Computed values

We ran r²SCAN on boron at the coincidence-lattice interface of molybdenum (110) with the (0001) face of β-phase Si3N4 (minimum-energy site, areal solute density 1/1.05 nm⁻², commensurate 15:2 surface cells, θ = 19.5°, ε(Si3N4) = 3.6%, 1.5%) (remark: an idealized interface, with no sites tried inside the Si3N4) and found that its shortest B-N distance from the solute is 1.42 Å, its Bader charge of the B solute is 0.29 e and its Voronoi volume of the B solute is 10.4 Å³.
When B interstitial at the coincidence-site-lattice interface between tetragonal MoSi2(110) and N-terminated TiN(111) (minimum-energy site, areal solute density 1/0.71 nm⁻², commensurate 4:9 surface cells, θ = 0.1°, ε(TiN) = 0.9%, 0.6%) is calculated with r²SCAN (remark: an idealized interface, with no sites tried inside the TiN), the shortest B-N distance from the solute is 1.42 Å, the Bader charge of the B solute is 0.37 e and the Voronoi volume of the B solute is 11.9 Å³.